{"compound": "AgPtAu₂Al₄", "space_group": "P2₁", "method": "AM05", "DOS near EF (about ±0.4 eV) [states/eV per atom]": 0.186}
{"compound": "Zr₆PdSn₂", "space_group": "P31m", "system": "bismuth on the tin site (Bi_Sn), substitution level 1/6", "method": "mBEEF", "DOS near EF (about ±0.4 eV) [states/eV per atom]": 0.956}